Simulation summary

Crystal, System, Functional, Remark, Arrhenius activation energy of the reaction from the adsorbed state at 250 °C [eV], Base-10 logarithm of the unimolecular rate constant from the adsorbed state in s⁻¹ at 250 °C, log10 of the rate constant of the reverse reaction in s⁻¹ at 250 °C, log10 of the reactive sticking probability at 250 °C
a-SiO2 with an OH site density of 4.1 sites/nm², "reaction OH* + toluidine → C7H8N* + H2O (toluidine = p-toluidine), at a gas pressure of 10 Pa, in a 1.45 nm² simulation cell", transition-state theory on ωB97M-V//r²SCAN+rVV10, r2SCAN+rVV10 missed its lab check on sticking probabilities; one patch of a glass that a learned potential made; the slab has a lower form, 1.72, -4.4, 1.1, -12.6